We ran optB88-vdW//rev-vdW-DF2 on the surface reaction cyclo[CH(CH₂CH₃)CH₂CH₂CH₂CH₂CH₂](ads) → cyclo[C(CH₂CH₃)CH₂CH₂CH₂CH₂CH₂](ads) + H(ads) on Ru(101̄1) (remark: not checked against measurements) and found that its ΔE of reaction with adsorbates at infinite separation is 0.26 eV.